We ran DFT (PBEsol) on Y2Pt4PbGa (space group P312, No. 149) and found that its atomic volume is 19.4 Å3/atom.
When PtNi (space group Pmmn, No. 59) is calculated with r2SCAN meta-GGA, the ν (Hill average) is 0.355, the longitudinal sound velocity vl (polycrystalline) is 4.554 km s⁻¹, the shear sound speed (polycrystalline) is 2.156 km s⁻¹ and the elastic Debye temperature θD is 305.4 K.